Simulation summary

optB88-vdW on rev-vdW-DF2 geometries gives an ordered monolayer of the thiol C8H18S (R-SH → RS* + ½ H2, R = octyl) on bare Ni(111) surface (packing density 4.81 molecules/nm², 1 per supercell) (remark: not checked against measurements) a grafting energy per molecule from the vapour onto the ungrafted surface (favourable when negative) of -2.46 eV.

optB88-vdW on rev-vdW-DF2 geometries gives an ordered monolayer of the phosphonic acid C6H6F9O3P (R-PO(OH)2 → RPO3H* + H*, R = 1H,1H,2H,2H-perfluorohexyl, H* on a surface anion) on HfO2(001) (monoclinic, clean surface) (packing density 3.79 molecules/nm², 1 per supercell) (remark: not checked against measurements; the surface may rebuild to a lower form) a grafting energy per molecule from the vapour onto the ungrafted surface (favourable when negative) of -4.31 eV.

BEEF-vdW on rev-vdW-DF2 geometries gives an ordered monolayer of the phosphonic acid C11H26NO3P (R-PO(OH)2 → RPO3H* + H*, R = 11-aminoundecyl, H* on a surface anion) on bare α-Al2O3(0001) (3.41 molecules per nm², 2 per cell) (remark: not checked against measurements; protons moved, so the layer isn't quite the equation's product; includes a rearrangement of the surface) a grafting energy per molecule from the vapour onto the ungrafted surface (favourable when negative) of -4.06 eV.

optB88-vdW on rev-vdW-DF2 geometries predicts that an ordered monolayer of the phosphonic acid C12H27O3P (R-PO(OH)2 → RPO3H* + ½ H2, R = dodecyl) on bare Pt(111) surface (packing density 5 molecules/nm², 1 per supercell) (remark: not checked against measurements; includes a rearrangement of the surface) has a grafting energy per molecule from the vapour onto the ungrafted surface (favourable when negative) of -2.27 eV.